crystal & functional & C–H distance in the transition state, breaking bond [angstrom] & magnitude of the TS imaginary frequency with the slab atoms held fixed [cm^-1] & net Bader charge on the adsorbate in the activated complex [e] & zero-point energy correction to the forward activation energy [eV] \\
\hline
formation of cyclo[C(CH$_{2}$CH$_{3}$)CH$_{2}$CH$_{2}$CH$_{2}$CH]* and H* from cyclo[C(CH$_{2}$CH$_{3}$)CH$_{2}$CH$_{2}$CH$_{2}$CH$_{2}$]* on the Ru(10-15) facet & rev-vdW-DF2 & 1.44 & 692 & -0.15 & -0.09 \\